formula & symmetry & method & result \\
\hline
Pb$_{3}$SnS$_{3}$Se & R3m & optB88-vdW & computed lowest direct band-gap energy E$_{dir}$ 0.277 eV \\
Pb$_{3}$H$_{4}$Br$_{2}$ & P$\bar{3}$m1 & HSE06 & computed lowest direct band-gap energy E$_{dir}$ 2.933 eV; arithmetic mean of the Voigt and Reuss shear moduli 5.42 GPa; E$_{VRH}$ 13.74 GPa; single-crystal elastic constant C11 38.90 GPa; single-crystal elastic constant C12 14.18 GPa; single-crystal elastic constant C13 2.89 GPa \\